compound & symmetry & system & theory & remark & surface energy [J/m²] \\
\hline
MgCdTe2 & Cm & (010) surface, 11.4 Å film & BLYP & doubtful: it includes the strain energy of another functional's geometry & 0.24 \\